Computed values

Task: estimate the PBEsol result for ScInN2 in R-3m.
Answer: computed electronic band gap 1.8 eV

Q: What does PBEsol give for hexagonal diamond Si in P63/mmc?
A: The bulk modulus is 94 GPa.
Experimentally, Si (cubic) has a bulk modulus of 97.6 GPa (single crystal, 298 K, from elastic constants, polynomial fit at zero pressure, picosecond acoustics).

Q: What does PBEsol give for perovskite KMgF3 in Pm-3m (+2.4% biaxial strain in the (001) plane, other dimensions held)?
A: The average nearest-neighbour interatomic distance is 2.187 angstrom, the shortest Mg nearest-neighbour distance is 1.996 angstrom and the d_max from Mg to its first coordination shell is 2.044 angstrom.

Task: estimate the HSE06 result for PbCdO3 in R-3c.
Answer: computed electronic band gap 0.5 eV